When monoclinic Ga4Mg5Li2Te12 (Pc) is calculated with DFT-HSE06, the theoretical E_gap is 2.4 eV.
We ran DFT-HSE06 on cubic ScY3O6 (Ia-3) and found that its theoretical E_gap is 5.4 eV.
We ran DFT-HSE06 on tetragonal Bi2P3N7 (P-42_1m) and found that its theoretical E_gap is 3.0 eV.
We ran DFT-HSE06 on orthorhombic Tb2BaS4 (Pnma) (remark: 4f levels left out) and found that its theoretical E_gap is 2.6 eV.
When tetragonal GaReSi (I4mm) is calculated with DFT-r2SCAN, the theoretical E_gap is 0.3 eV.
We ran DFT-HSE06 on monoclinic CuLiSi2B12 (Cc) and found that its theoretical E_gap is 2.2 eV.
When brownmillerite dicalcium aluminate is calculated with DFT-HSE06, the theoretical E_gap is 5.3 eV.
When monoclinic V9S11 (C2/m) is calculated with DFT-HSE06, the theoretical E_gap is 0.6 eV.
We ran DFT-HSE06 on cubic cadmium pyroantimonate (Fd-3m) and found that its theoretical E_gap is 2.2 eV.
When tetragonal Ga3IO8 (P-42_1m) is calculated with DFT-HSE06, the theoretical E_gap is 1.5 eV.
We ran DFT-r2SCAN on MgIr2Al (P4/mmm) and found that its theoretical E_gap is 0.0 eV.
When cubic In2Pt2O7 (Fd-3m) is calculated with DFT-HSE06, the theoretical E_gap is 3.8 eV.